| compound | case | functional | remark | result |
|---|---|---|---|---|
| β-Si3N4(0001) slab with 6.0 NH2 and 6.0 NH surface sites per nm² | reaction N-H* + In(NMe2)3 → N-In(NMe2)2* + HNMe2 (first ligand exchange), lateral cell size 1.50 nm² | transition-state theory on rev-vdW-DF2//r2SCAN+rVV10 | r2SCAN+rVV10 missed its lab check on barriers | decadic logarithm of the unimolecular rate constant (s⁻¹) for reaction of the adsorbed complex at 100 °C 8.0; decadic logarithm of the unimolecular rate constant (s⁻¹) for reaction of the adsorbed complex at 200 °C 9.0; decadic logarithm of the unimolecular rate constant (s⁻¹) for reaction of the adsorbed complex at 300 °C 9.7; decadic logarithm of the unimolecular rate constant (s⁻¹) for reaction of the adsorbed complex at 400 °C 10.2 |
| amorphous SiO2 surface with 1.4 free OH/nm² | etch step (*O)SiF3 + HF(g) + H2O(g) → *OH + H2O(g) + SiF4(g) (HF breaking the last Si-O back bond, with H2O as the proton's relay; once the site has reacted with 2 HF), at the Si atom initially coordinated to three F at 1.56, 1.57 and 1.58 Å and one O at 1.59 Å, breaking the 1.59 Å bond, 1.45 nm² supercell | transition-state theory on r2SCAN+rVV10 | this method missed its lab check on barriers; one patch of a glass that a learned potential made; one site of one small amorphous model; the products lie above the transition state; the surface is metastable, as it has a lower form | decadic logarithm of the barrier-crossing rate constant in s⁻¹ from the adsorbed state at 25 °C 5.1; decadic logarithm of the barrier-crossing rate constant in s⁻¹ from the adsorbed state at 250 °C 7.6; decadic logarithm of the barrier-crossing rate constant in s⁻¹ from the adsorbed state at 600 °C 8.9 |
| germanium (100) surface in the 2×1 reconstruction with one chlorine atom at each end of every dimer | etch step (*Ge)2(*GeCl)GeCl + HF(g) → (*Ge)2GeClF + *GeHCl (HF breaking the Ge-Ge dimer bond), 1.28 nm² slab model | transition-state theory on rev-vdW-DF2//r2SCAN+rVV10 | r2SCAN+rVV10 missed its lab check on barriers | decadic logarithm of the barrier-crossing rate constant in s⁻¹ from the adsorbed state at 25 °C -9.9; decadic logarithm of the barrier-crossing rate constant in s⁻¹ from the adsorbed state at 250 °C -0.3 |
| Si0.5Ge0.5(100) with each Si–Ge dimer capped by OH at Si and H at Ge, alternating sides along the row | etch step (*Ge)2(*GeH)Si(OH) + H2O(g) + H2O(g) → (*Ge)2Si(OH)2 + *GeH2 + H2O(g) (H2O breaking the Si-Ge dimer bond, with a second H2O as the proton's relay), cleavage of the 2.46 Å bond of the Si initially coordinated by O at 1.66 Å and Ge at 2.39, 2.39 and 2.46 Å, cell area 1.22 nm² | transition-state theory on rev-vdW-DF2//r2SCAN+rVV10 | r2SCAN+rVV10 missed its lab check on barriers; a higher saddle may lie on the way; one random arrangement of the alloy | decadic logarithm of the barrier-crossing rate constant in s⁻¹ from the adsorbed state at 25 °C -5.3; decadic logarithm of the barrier-crossing rate constant in s⁻¹ from the adsorbed state at 250 °C 1.5; decadic logarithm of the barrier-crossing rate constant in s⁻¹ from the adsorbed state at 600 °C 5.1 |
| otherwise clean GaAs(110) surface | reaction Al(CH3)2* → AlCH3* + CH3* (decomposition of an adsorbed fragment; the group's CH3 moves to a surface Ga atom that is bonded to its site, and its Al atom bonds to a surface As atom that is two bonds from its site) at two bonded surface atoms (Ga-CH3 and As-Al(CH3)2), lateral cell area of 1.35 nm² | transition-state theory on HSE06-D3(BJ)//r2SCAN+rVV10 | r2SCAN+rVV10 missed its lab check on barriers; the surface rearranged as it relaxed | log₁₀ of the first-order rate constant for crossing the barrier from the start of the path, in s⁻¹, at 400 °C 8.3; log₁₀ of the first-order rate constant for crossing the barrier from the start of the path, in s⁻¹, at 550 °C 9.0; log₁₀ of the first-order rate constant for crossing the barrier from the start of the path, in s⁻¹, at 700 °C 9.5 |
| hydroxylated α-Al2O3(0001) surface with 5.1 nm⁻² terminal and 5.1 nm⁻² bridging OH | reaction O-H* + ZnEt2 → O-ZnEt* + C2H6 (first ligand exchange), lateral cell size 1.37 nm² | transition-state theory on HSE06-D3(BJ)//r2SCAN+rVV10 | r2SCAN+rVV10 missed its lab check on barriers | decadic logarithm of the unimolecular rate constant (s⁻¹) for reaction of the adsorbed complex at 100 °C 4.5; decadic logarithm of the unimolecular rate constant (s⁻¹) for reaction of the adsorbed complex at 200 °C 6.0; decadic logarithm of the unimolecular rate constant (s⁻¹) for reaction of the adsorbed complex at 300 °C 7.0; decadic logarithm of the unimolecular rate constant (s⁻¹) for reaction of the adsorbed complex at 400 °C 7.7 |
| hydrogen-passivated silicon (110) surface outside the reaction site | reaction CH3* + H* → CH4(g) (recombinative desorption) at two top atoms that face each other across a trough (Si-CH3 and Si-H), lateral cell area of 1.25 nm² | transition-state theory on r2SCAN+rVV10 | this method missed its lab check on barriers | log₁₀ of the first-order rate constant for crossing the barrier from the start of the path, in s⁻¹, at 400 °C -8.3; log₁₀ of the first-order rate constant for crossing the barrier from the start of the path, in s⁻¹, at 600 °C -3.3; log₁₀ of the first-order rate constant for crossing the barrier from the start of the path, in s⁻¹, at 800 °C -0.2; log₁₀ of the first-order rate constant for crossing the barrier from the start of the path, in s⁻¹, at 1000 °C 1.9 |
| clean Cu(111) | reaction SiHMe3 → SiMe3* + H* (dissociative adsorption), lateral cell area of 0.88 nm² | transition-state theory on r2SCAN+rVV10 | this method missed its lab check on barriers | log k (base 10, s⁻¹) referenced to the adsorbed state, T = 100 °C 10.2; log k (base 10, s⁻¹) referenced to the adsorbed state, T = 200 °C 10.5; log k (base 10, s⁻¹) referenced to the adsorbed state, T = 300 °C 10.7; log k (base 10, s⁻¹) referenced to the adsorbed state, T = 400 °C 10.8 |
| otherwise hydrogen-terminated 4H-SiC(000-1) surface | reaction F* + H* → HF(g) (recombinative desorption) at two neighbouring top atoms (C-F and C-H), lateral cell size 0.98 nm² | transition-state theory on r2SCAN+rVV10 | this method missed its lab check on barriers; a spin crossing wasn't calculated | lg(k/s⁻¹) for passage through the transition state at 1100 °C 4.3; lg(k/s⁻¹) for passage through the transition state at 1350 °C 6.0; lg(k/s⁻¹) for passage through the transition state at 1600 °C 7.2 |
| Ta(110) with 3.3×10¹⁴ cm⁻² Cl adsorbed on the terrace | etch step *TaOCl2 + *Cl → TaOCl3(g) (the Ta is an adatom, and takes Cl from the terrace), A = 1.23 nm² per surface cell | transition-state theory on rev-vdW-DF2//r2SCAN+rVV10 | not checked against measurements; the products lie above the transition state | lg(k/s⁻¹) for passage over the barrier at 25 °C -1.0; lg(k/s⁻¹) for passage over the barrier at 250 °C 4.8; lg(k/s⁻¹) for passage over the barrier at 600 °C 7.9 |